{"formula": "SnSi6C", "sg": "#6", "case": "(100) biaxial strain, ε = -2.25%", "xc": "SOGGA", "V/N [Å3/atom]": 17}
{"formula": "BTeF", "sg": "#160", "xc": "PET-MAD-S 1.6+D3(BJ) (machine-learned potential)", "V/N [Å3/atom]": 20}